DFT results

- TaNb14Sn (P4/mmm, #123), neutral niobium vacancy (site 1 of 5), 32-atom supercell, elemental reference states: DFT-r2SCAN defect formation energy 2.7 eV
- Au4Cu (I4/mmm): DFT-PBEsol lowest optical phonon at the zone centre (negative if imaginary) 49.17 cm⁻¹
- BaRhIrSn2 (I-4m2, #119): DFT-r2SCAN lattice constant a 4.483 Å, lattice constant c 12.05 Å
- Ta4Cr3WN4 (I4mm, #107): DFT-HSE06 density of states within about 0.4 eV of the Fermi level 0.261 states/eV per atom, shear modulus (Hill average) 206.7 GPa, Young's modulus (Hill average) 514.6 GPa, energy of mixing from TaCrN and TaWN in the P4/nmm structure 3.810 meV/atom, Poisson's ratio (Hill average) 0.245, longitudinal speed of sound in a polycrystal 6.667 km/s
- CdHgSSe (P3m1), Te substituting for S (next to 4 Cd), 1 in 9: DFT (LDA) (remark: doubtful: it includes the strain energy of another functional's geometry) substitution energy 0.7 eV
- B1 scandium monosulphide: TM density of states within about 0.4 eV of the Fermi level 0.515 states/eV per atom
- CoCu3(010) surface (C2/m, #12), 7.4 Å thick film: HISS (remark: doubtful: it includes the strain energy of another functional's geometry) surface energy 1.0 J/m²
- Hf2CSe MAX phase(11-20) surface, 6.8 Å thick film: DFT-HSE06 density of states within about 0.2 eV of the Fermi level 0.432 states/eV per atom